D019 MoCo3 (P63/mmc), Y substituting for Mo, 1 in 6 by r²SCAN (remark: doubtful: it includes the strain energy of another functional's geometry) -> substitution energy 0.8 eV
Mo4SSe5Te2 (P3m1, no. 156) by HSE06+D3(BJ) -> calculated maximum bandgap in the neighbourhood of the Fermi energy 0.895 eV, calculated HOMO-LUMO energy gap ΔEHL 0.895 eV
TaNi (P4/nmm, no. 129) by HSE -> DOS within ~0.4 eV of EF 0.409 states/eV per atom, arithmetic mean of the Voigt and Reuss shear moduli 96.94 GPa, Young's modulus (Voigt–Reuss–Hill average) 254.9 GPa, elastic constant C11 315.7 GPa, elastic constant C12 198.8 GPa, elastic constant C13 171.7 GPa
SrPt2Cd4 (P42/mnm, no. 136) by r²SCAN+SOC -> DOS within ~0.4 eV of EF 0.355 states/eV per atom